Computed values

formula, symmetry, system, method, result
indium gallium nitride (InGaN₂), "I4̄2d, No. 122", "(101) surface, terminated by a half layer of N, with In beneath", r2SCAN meta-GGA, mean surface energy 2.30 J/m²; filled surface states above valence top 0.46 eV; mean tensile surface stress averaged over directions 0.8 N/m
cubic YOF, "F4̄3m, No. 216", "(211) surface, terminated by a half layer of YOF, with YOF beneath, from the bulk band edges", HSE06 hybrid DFT, ionization energy 7.44 eV